Calculated properties

With GGA-PBEsol, we obtain for V₄NbC₄ [I4/m] a calculated bandgap energy of 0.00 eV. Calculations on BeCoFe₂Si₂ [I4/mmm] with r2SCAN meta-GGA yield a net magnetization of 0.00 Bohr magnetons per atom. With r²SCAN+rVV10, we obtain for BaP₄ [I-4m2] a ρ of 3.28 g/cm^3, a formation energy with respect to competing phases of 96 meV per atom and an E_coh of 3.88 eV per atom. Calculations on MgLi₇N₃ [R-3m] with HSE06 hybrid DFT yield a calculated bandgap energy of 2.64 eV.